Simulation summary

formula; space group; method; work function [eV]
NaPd3Tl5 (0001) surface; P6/mmm, no. 191; r²SCAN; 3.2